| Crystal | Space group | Theory | Remark | E_f [eV/atom] |
|---|---|---|---|---|
| scandium germanide (Sc₅Ge₃) | P6₃/mcm | optB88-vdW | doubtful: it includes the strain energy of another functional's geometry | -0.87 |
| Si₂CGe | Cm | DFT-PBEsol | - | 0.29 |
| magnesium cadmium telluride (Mg₅Cd₃Te₈) | P222 | PET-MAD-S 1.6 (machine-learned potential) | - | -0.90 |
| zinc vanadium oxide (ZnV₂O₄) | I4₁/amd | DFT-PBE | - | -2.04 |
| lanthanum scandate (LaScO₃) | P3m1 | DFT-PBE | - | -3.35 |
| In2ScAlO4 | P-3m1 | DFT-PBE | - | -2.23 |
| titanium tungsten oxide (TiWO₅) | Amm2 | DFT-PBE | - | -2.44 |
| Ga₄P₃Bi | P4̄m2 | DFT-PBE | - | -0.24 |
| TaAsO | P21/c | MACE-MPA-0 (machine-learned potential) | - | -1.35 |
| Ru-Co-Ni compound RuCo₃Ni | R3m | DFT-PBEsol | - | 0.12 |
| La-Sc-Ta compound La₂ScTa | Pmm2 | DFT (LDA) | - | 0.42 |
| W-Pd-Ni compound W₂PdNi | Pmmm | DFT-r2SCAN | - | 0.16 |